First-principles data

rev-vdW-DF2 run on CHCHCHCCHCO + O → CCHCHCCHCO + OH reaction with all species adsorbed on Ir(111) finished: stretched C-H bond length in the TS geometry (bond breaking) = 1.38 Å, length of the forming H-O bond in the transition state = 1.30 Å, magnitude of the imaginary frequency at the transition state in the rigid-slab approximation = 1647 cm-1, Q_ads^TS (Bader, net) = -1.28 e, zero-point energy contribution to the forward activation barrier = -0.17 eV
rev-vdW-DF2 run on dissociation of adsorbed CHCHCCH into adsorbed CHCHCC and H on Ru(10-15) finished: stretched C-H bond length in the TS geometry (bond breaking) = 1.54 Å, magnitude of the imaginary frequency at the transition state in the rigid-slab approximation = 827 cm-1, Q_ads^TS (Bader, net) = -1.00 e, zero-point energy contribution to the forward activation barrier = -0.10 eV